1. amorphous HfO2 with 6.7 OH per nm², full inhibitor layer of tris(dimethylamino)(methyl)silane (bound by SiMe(NMe2)3 + H* → SiC5H15N2* + C2H7N), 1.19 nm² cell, 1.7 molecules per nm²: r2SCAN+rVV10 (remark: one patch of a glass that a learned potential made; this layer may not form) mean interatomic distance of the Si-O bonds to the surface 1.63 Å, mean net Bader charge of the largest adsorbed fragment per molecule 0.86 e, Δμ_z of the cell relative to the uninhibited surface, with z along the outward normal and positive meaning positive end outward 0.36 e Å
2. methylated amorphous SiO2 (a model of SiOCH), with 2.8 Si-CH3 and 1.4 OH per nm², full inhibitor layer of (diethylamino)trimethylsilane (bound by SiMe3(NEt2) + H* → SiC3H9* + C4H11N), 1.45 nm² cell, 0.7 molecules per nm²: r2SCAN+rVV10 (remark: another form might fill its gaps; one patch of a glass that a learned potential made; the slab may have a lower form) mean interatomic distance of the Si-O bonds to the surface 1.66 Å, mean net Bader charge of the largest adsorbed fragment per molecule 0.87 e, Δμ_z of the cell relative to the uninhibited surface, with z along the outward normal and positive meaning positive end outward 0.17 e Å
3. amorphous Al₂O₃ with 7.2 OH/nm², full inhibitor layer of trichloro(propyl)silane (bound by Si(nPr)Cl3 + H* → SiC3H7Cl2* + HCl), A = 1.11 nm², θ = 2.7 molecules nm⁻²: r2SCAN+rVV10 (remark: one patch of a glass that a learned potential made; the slab has a lower form) mean interatomic distance of the Si-O bonds to the surface 1.59 Å, mean net Bader charge of the largest adsorbed fragment per molecule 0.81 e, Δμ_z of the cell relative to the uninhibited surface, with z along the outward normal and positive meaning positive end outward -0.05 e Å